Calculated properties

With PBEsol + Landauer transport, we obtain for the CsCl-type IrAl(110) / one sheet of graphene / CsCl-type IrAl(110) junction (ordered from the bottom up, 4:10:4 surface-cell coincidence, maximum strain 1.4%, close-packed rows of each crystal rotated from the preceding one's by 6° then 6°, zigzag rows for the 2D layer) (remark: the same calculation in r2SCAN missed its lab check on sharp joins of pure metals; an idealized interface) a specific resistance of 138 fΩ m², a mean electron reflection probability of 97.7 % and a Landauer conductance per area of 0.007073 ×10¹⁵ S/m².
With r²SCAN, we obtain for an O atom (bonded to 4 Zn; 3.74 Å from the defect) at interstitial H (charge -1; as a hydroxyl; nearest metals Zn at 2.3 Å, In at 2.5 Å, Zn at 2.5 Å, Zn at 2.7 Å and In at 3.0 Å) in non-crystalline In-Zn oxide of metal composition In:Zn = 1:1 (remark: not checked against measurements; a learned potential made the glass; it may ionize in a larger cell; metals trap two of the electrons, and in HSE06 such forms are almost never as stable as charge +1; includes a lasting rearrangement of the glass; without the cell's charged background, about 0.2 eV higher per unit of positive charge; with the core hole its sign may differ) an initial-state O 1s binding-energy shift (relative to its element's mean in the defect-free film) of -0.07 eV and an initial-state O 1s binding-energy shift (relative to the same atom without the defect) of -0.01 eV.
With PBEsol on HSE06 geometries, we obtain for a complex of Li replacing Ga and an interstitial H atom in monoclinic Ga₂O₃ (charge +1, spin 1, on the Ga site with 4 O at a mean 1.84 Å, about Cs symmetry) a net spin on all the Ga atoms of -0.03 electrons, a net spin on all the H atoms of 0.00 electrons, a net spin on all the Li atoms of -0.01 electrons and a net spin on all the O atoms of 2.04 electrons.
With PBEsol on HSE06 geometries, we obtain for Hf replacing Mg in MgO (charge +1, spin 1/2, about D4h symmetry, nucleus: O with 6 Mg at 2.08 to 2.11 Å, 4.71 Å from the atom with the most spin, mean of 8 alike) (remark: not a gapped ground state in this method) an isotropic ¹⁷O hyperfine coupling a of -9.46 MHz, an axial ¹⁷O hyperfine coupling b (A∥ = a + 2b) of -0.17 MHz, a quadrupole coupling eQVzz/h of ¹⁷O of 0.08 MHz and a net spin on the atom (in its Voronoi cell) of 0.002 electrons.